Calculated properties

We ran PBEsol+DMFT on rhombohedral BaV3O8 in R-3 and found that its maximum long-time d-shell magnetic moment in the paramagnetic phase is 0.939 Bohr magnetons and its maximum equal-time d-shell moment is 1.531 Bohr magnetons.